1. Pt3Si (No. 221): SCAN formation energy -0.4 eV/atom [observed: Pt3Si (phase not stated): formation enthalpy = -211 kJ/mol (298 K)]
2. La5Te (No. 123), at the lattice parameters of Y5Te: AM05 calculated band gap 0.0 eV
3. Cu7Ga (Fm-3m): WC (remark: doubtful: the k-mesh, or the interpolation on it, may be too coarse) density of states within about 0.2 eV of the Fermi level 0.252 states/eV per atom
4. HfTaMo2 (Fm-3m): LDA volume 17 Å³/atom